Calculated properties

Calculations on Al₃ZnMg₃Ge₂ in P6̄2m with r²SCAN yield a ħω_p of 4.27 eV, a Fermi-surface rms average of vF of 7.19 ×10⁵ m/s, an electrical resistivity times electron MFP of 20.9 ×10⁻¹⁶ Ω m², a minimum plasma frequency of 4.24 eV, a max. plasma freq. of 4.32 eV and a product of bulk resistivity and mean free path (ρ0λ) along the optimal axis of 20.3 ×10⁻¹⁶ Ω m².

Calculations on Zn₃Cu₅ in Cmmm with r²SCAN yield a ħω_p of 9.03 eV, a Fermi-surface rms average of vF of 11.8 ×10⁵ m/s, an electrical resistivity times electron MFP of 7.32 ×10⁻¹⁶ Ω m², a minimum plasma frequency of 8.92 eV, a max. plasma freq. of 9.25 eV and a product of bulk resistivity and mean free path (ρ0λ) along the optimal axis of 7.00 ×10⁻¹⁶ Ω m².

Calculations on V₂CrSr₃O₉ in P3̄m1 with r2SCAN+U yield a ħω_p of 2.01 eV, a Fermi-surface rms average of vF of 2.99 ×10⁵ m/s, an electrical resistivity times electron MFP of 38.8 ×10⁻¹⁶ Ω m², a minimum plasma frequency of 1.71 eV, a max. plasma freq. of 2.15 eV and a product of bulk resistivity and mean free path (ρ0λ) along the optimal axis of 34.7 ×10⁻¹⁶ Ω m².

With r²SCAN, we obtain for inverse perovskite SnCa₃N a ħω_p of 3.05 eV, a Fermi-surface rms average of vF of 3.72 ×10⁵ m/s, an electrical resistivity times electron MFP of 21.3 ×10⁻¹⁶ Ω m² and a transport spin polarization of -26 %.